Simulation summary

Crystal & Symmetry & Case & Functional & Valence band maximum below the vacuum level [eV] \\
\hline
MgCdZnO3 & P3m1 & (11-20) surface, 9.3 Å film & DFT-PBEsol & 5.1 \\